First-principles data

formula  symmetry  theory  remark  static dielectric constant ε_0
La2AgCuO2Te2  P-4m2  r2SCAN  -  21.0
vacancy-ordered double perovskite potassium hexachloropalladate  Fm-3m  r2SCAN  has imaginary modes  7.6